{"formula": "Nb6SbTa", "sg": "Pm-3", "case": "(211) surface", "xc": "GGA-PBEsol", "work function [eV]": 4.0}
{"formula": "Er3Ga8Rh3", "sg": "Immm", "case": "nitrogen interstitial defect", "xc": "r2SCAN meta-GGA", "remark": "4f moments left out", "N–host binding energy for a single guest atom [eV]": 0.10, "partial atomic volume of a single added N atom [Å3]": 8.5, "total magnetic moment of the cell with one extra N atom relative to the pristine cell [μ_B]": 0.00}
{"formula": "AgSi3Tb2", "sg": "Fmmm", "case": "(102) surface", "xc": "r2SCAN meta-GGA", "surface energy per unit area [J/m^2]": 1.2}
{"formula": "La2MgCo2", "sg": "Cmmm", "xc": "r2SCAN meta-GGA", "shear elastic modulus [GPa]": 21, "E [GPa]": 54}
{"formula": "BN4Zr5", "sg": "I4/m", "case": "neutral nitrogen monovacancy, N-rich growth conditions", "xc": "r2SCAN meta-GGA", "defect formation enthalpy ΔHf [eV]": 3.6}
{"formula": "Zr2PtSi2", "sg": "Immm", "xc": "RPBE", "H adsorption energy (RPBE) [eV]": -0.38}
{"formula": "N4YZr4", "sg": "I4/m", "case": "(310) surface", "xc": "r2SCAN+rVV10", "surface energy per unit area [J/m^2]": 1.7}
{"formula": "Sr2BN2I", "sg": "P21/m", "xc": "r2SCAN meta-GGA", "bulk elastic modulus [GPa]": 37}
{"formula": "Ca9O2Sn3", "sg": "P-3m1", "case": "(0001) surface", "xc": "r2SCAN meta-GGA", "ΔE_ads of undissociated NH3 at the r²SCAN level [eV]": -1.03}
{"formula": "PdSbZr", "sg": "F-43m", "xc": "r2SCAN meta-GGA", "surface energy of the most stable facet and termination [J/m^2]": 0.60, "work function Φ for the most stable facet and termination [eV]": 5.21}
{"formula": "CoNa2O7P2", "sg": "P-421m", "case": "neutral oxygen monovacancy, O-rich growth conditions", "xc": "r2SCAN+U", "defect formation enthalpy ΔHf [eV]": 4.4}
{"formula": "SSb4Se2", "sg": "R-3m", "xc": "r2SCAN+D4", "formation energy [eV atom⁻¹]": -0.2}
{"formula": "As2BaRh", "sg": "Cmcm", "case": "(061) surface", "xc": "r2SCAN+rVV10", "surface energy per unit area [J/m^2]": 0.8}
{"formula": "orthorhombic O3SnSr", "sg": "Pnma", "xc": "r2SCAN+rVV10", "shear elastic modulus [GPa]": 86, "E [GPa]": 221}
{"formula": "cubic O3Y2", "measured": "band gap 5.6 eV (cubic)", "xc": "an optimally tuned hybrid with spin-orbit coupling", "calculated band gap [eV]": 6.5}
{"formula": "Ag3Hg2In3Te8", "sg": "P-4", "case": "iodine interstitial defect", "xc": "a hydrogen-like model (on r2SCAN+rVV10's band mass)", "remark": "a hydrogen-like estimate", "depth of the donor charge transition level from the CBM [eV]": 0.01, "deepest defect energy level (above the VBM or below the CBM, whichever is closer) [eV]": 0.01}
{"formula": "Bi12Pd4Sr", "sg": "Im-3", "xc": "r2SCAN+rVV10", "crystal density [g/cm3]": 10.34, "energy relative to competing phases [meV per atom]": 17, "cohesion energy [eV atom⁻¹]": 3.23, "DOS at the Fermi level [per eV per atom]": 0.52}
{"formula": "K3Mn2O8", "sg": "P21/m", "xc": "HSE06 hybrid DFT", "cell volume per atom [Å³/atom]": 16}
{"formula": "Mg2HgSe3", "sg": "I-4m2", "xc": "r2SCAN+rVV10", "donor level depth EC − ED (hydrogenic model) [meV]": 21.6, "aB* of a hydrogen-like donor [Å]": 31.6, "ε_static (point-charge screening)": 10.7}
{"formula": "BeGa2GeN4", "sg": "I-42m", "xc": "r2SCAN meta-GGA", "cell volume per atom [Å³/atom]": 10}
{"formula": "GaSbO4", "sg": "Cmmm", "case": "(010) surface", "xc": "band alignment in G0W0 (on r2SCAN's bands)", "E_vac − E_CBM (G_0W_0) [eV]": 5.94}
{"formula": "YTi2Ga4", "sg": "I4/mmm", "xc": "r2SCAN meta-GGA", "degree of elongation of the equilibrium particle shape": 1, "flatness of the Wulff construction": 1.12, "mean specific surface energy of the Wulff polyhedron [J/m^2]": 1.47, "formation energy ΔEf for a 5 nm crystallite [eV atom⁻¹]": -0.405, "particle sphericity from the Wulff construction": 0.96}
{"formula": "ErMgAu", "sg": "P-62m", "case": "(11-21) surface", "xc": "r2SCAN meta-GGA", "surface energy per unit area [J/m^2]": 1.1}
{"formula": "Ge10Sc11", "sg": "I4/mmm", "case": "(211) surface", "xc": "r2SCAN meta-GGA", "work function [eV]": 3.6}
{"formula": "Zr2I3Br", "sg": "Pmn21", "case": "(013) surface", "xc": "r2SCAN meta-GGA", "surface energy per unit area [J/m^2]": 0.1}
{"formula": "Cs15I48SrTa8", "sg": "C2", "xc": "r2SCAN+rVV10", "bulk elastic modulus [GPa]": 14}
{"formula": "B-type O3Sc2", "xc": "the study of doping limits (r2SCAN, against HSE06's band edges)", "n-type doping limit (E_CBM − EF) [eV]": -0.32, "p-type pinning level E_pin − E_VBM [eV]": 0.97}
{"formula": "Cs2NiO2", "sg": "I4/mmm", "case": "(211) surface", "xc": "r2SCAN+U", "surface energy per unit area [J/m^2]": 0.2}
{"formula": "alpha-Cr2O3", "case": "(01-12) surface", "xc": "r2SCAN meta-GGA", "surface energy per unit area [J/m^2]": 1.6}
{"formula": "HgMg3S4", "sg": "I-42m", "case": "(102) surface", "xc": "r2SCAN+rVV10", "surface energy per unit area [J/m^2]": 0.7}
{"formula": "RhV", "sg": "Cmmm", "case": "(111) surface", "xc": "r2SCAN meta-GGA", "surface energy per unit area [J/m^2]": 2.8}
{"formula": "B5CLa", "sg": "P4mm", "xc": "r2SCAN meta-GGA", "cell volume per atom [Å³/atom]": 10}